orthorhombic AlAsO4 (Cmmm) was studied in ωB97X, where its calculated energy band gap equals 8.81 eV.
Within HSE06, monoclinic Cd2Cs2SPo2 (C2/m) is found to have an average distance from Cs to its 2 nearest neighbors of 3.440 Å.
tetragonal Ga4ScN5 (I4/m) was studied in RPA@r²SCAN, where its ΔEf equals -0.53 eV/atom.
GaMg2Ge (R3m) was studied in TM, where its calculated energy band gap equals 0.00 eV.
tetragonal Hg2PbMgS4 (I-42m) was studied in r2SCAN, where its mh* (harmonic average over directions) equals 0.789 mₑ.
monoclinic Na5H3F2 (C2/m) was studied in HSE06, where its calculated energy band gap equals 5.29 eV.
monoclinic CuTe2S (Cm) (lattice parameters set to AgTe2S values) was studied in optB88-vdW, where its DOS within ~0.2 eV of EF equals 0.405 states/eV per atom, its avg. Fermi velocity vF equals 4.524 10⁵ m/s, its isotropically averaged Drude plasma energy equals 3.197 eV and its direction-averaged resistivity scaling figure of merit (ρ0λ) equals 27.45 10⁻¹⁶ Ω m².
tetragonal TiZrSi (I4/mmm) (biaxially strained by +1.2% in the (001) plane) was studied in r2SCAN, where its DOS within ~0.2 eV of EF equals 0.967 states/eV per atom, its ΔE vs. the undeformed cell equals 4.258 meV atom⁻¹ and its mean in-plane normal stress in the tension-positive convention equals 3.104 GPa.
tetragonal HfPd2Ge2 (I4/mmm) was studied in HSE12s, where its calculated energy band gap equals 0.00 eV.
monoclinic Al2InScN4 (P2/m) was studied in MACE-MPA-0+D3(BJ) (machine-learned potential), where its bulk elastic modulus equals 225 GPa.
Within MACE-MPA-0 (machine-learned potential), NbPd2Sn (Fm-3m) (remark: doubtful: the cell is unstable against strain in DFT) is found to have an elastic stiffness constant C11 of 133.6 GPa, an elastic stiffness constant C12 of 144.8 GPa and an elastic stiffness constant C44 of 51.06 GPa.
trigonal BiBaAsO6 (P312) (lattice parameters set to SrBiAsO6 values) was studied in DD-r²SCANH, where its calculated energy band gap equals 4.37 eV.
tetragonal AlAg5 (P4/mmm) (uniaxially strained by +1.5% along [100], zero transverse strain) was studied in EAM (force field) (remark: without LO-TO splitting), where its highest-frequency Γ mode without LO–TO splitting equals 234 cm⁻¹.
W4Nb (P-1) was studied in r2SCAN, where its volume equals 16.2 Å^3/atom.
full-Heusler Rh2MnSi was studied in PBEsol (remark: without LO-TO splitting), where its highest-frequency Γ mode without LO–TO splitting equals 269 cm⁻¹.
orthorhombic Al2GaInP4 (Amm2) was studied in LDA (VWN), where its calculated minimum direct band gap equals 1.213 eV.
rhombohedral CaSiF6 (R-3) was studied in PET-MAD-S 1.6 (machine-learned potential), where its ΔEf equals -3.78 eV/atom. In the lab, CaSiF6 (tetragonal) shows a formation enthalpy of -2824 kJ/mol (298.15 K).
Within WC, monoclinic Cd5MgS6 (Cm) is found to have a volume of 24.6 Å^3/atom.
monoclinic NiMg2N2 (C2/m) was studied in r2SCAN (remark: without LO-TO splitting), where its highest-frequency Γ mode without LO–TO splitting equals 735 cm⁻¹.
Within HSE06, MgScIrCu (F-43m) is found to have a ΔEf of -0.56 eV/atom.
tetragonal AlGaSc (P4/nmm) was studied in MACE-MPA-0 (machine-learned potential), where its bulk elastic modulus equals 78 GPa.
Within PBEsol, Y3TaN4 (Cmmm) is found to have a bulk elastic modulus of 213 GPa.
tetragonal W2B (I4/mcm) (uniaxially strained by +4.5% along [100], zero transverse strain) was studied in PBEsol (remark: without LO-TO splitting), where its highest-frequency Γ mode without LO–TO splitting equals 550 cm⁻¹.
orthorhombic InHI (Immm) was studied in r2SCAN (remark: doubtful: it relaxed to a cell whose proportions differ from the given one's by over 8%), where its min. optical phonon freq. at Γ (imag. as negative) equals 26.28 cm⁻¹, its average high-frequency dielectric constant equals 4.934 and its static refractive index n(0) averaged over directions equals 2.221.